Computed values

Task: estimate the LDA result for ScGaAl₂N₄ (space group No. 99) (remark: doubtful: it includes the strain energy of another functional's geometry).
Answer: enthalpy of formation -1.42 eV/atom

Task: estimate the PET-MAD-S 1.6+D3(BJ) (machine-learned potential) result for a 2D form of SnPt₂S₂Se₄ (space group No. 5) (1-layer).
Answer: enthalpy of formation -0.39 eV/atom

Q: What does PBE give for HfZrCu₂Si₄ (space group No. 99)?
A: The lattice parameter a is 3.696 Å, the lattice parameter c is 9.025 Å, the calculated density is 6.857 g/cm3, the ⟨dNN⟩ is 2.550 Å and the mean Zr–neighbor distance (12 nearest neighbors) is 2.869 Å.

Q: What does r2SCAN give for La₅YTa₂O₁₄ (space group No. 12) (remark: doubtful: the cell and its end members may not have kept one structure)?
A: The energy of mixing ΔE_mix (reference states: La₃TaO₇ and Y₃TaO₇, both in space group Cmcm) is 23.60 meV per atom.